First-principles data

## Zr-doped Rh Σ5 (310)[001] symmetric tilt grain boundary (fcc), substituting for Rh 2.9 Å from the boundary plane, one solute atom per 0.91 nm²
r²SCAN results
remark: this method missed its lab check
segregation energy ΔE_seg from a bulk Rh substitutional site (negative if bound): -0.02 eV